Task: estimate the r²SCAN result for rhombohedral Mg4Au2Zn (space group R-3m, rhombohedral).
Answer: absorption cross section per unit volume of a small sphere in water from 400 to 700 nm 11 μm²/μm³ and absorption cross section per unit volume of a small sphere in water from 700 to 1350 nm 3.2 μm²/μm³

Task: estimate the r²SCAN result for tetragonal SrAuZn2Sn (space group I4mm, tetragonal).
Answer: shear modulus 24.1 GPa, E 64.3 GPa, Poisson ratio (ν) 0.33, D_calc 7.83 g cm⁻³, K 64.2 GPa and universal elastic anisotropy (AU) 0.66

Task: estimate the r²SCAN result for trigonal FrCm(SeO4)2 (space group P-3, trigonal).
Answer: distance between the nearest selenium and oxygen atoms 1.62 angstrom, shortest Cm–O bond length 2.33 angstrom and distance between the nearest francium and oxygen atoms 3.35 angstrom

Q: What does r²SCAN+rVV10 give for monoclinic Ba6SbI5 (space group C2/m, monoclinic)?
A: The resistivity × MFP, worst axis is 26.0 ×10⁻¹⁶ Ω m².